Simulation summary

r2SCAN gives Ag2Zn2Ga5 (space group P-1) a closest Zn–Ga contact distance of 2.51 Å, a distance between nearest gallium atoms of 2.56 Å and a closest Ag–Ga contact distance of 2.61 Å.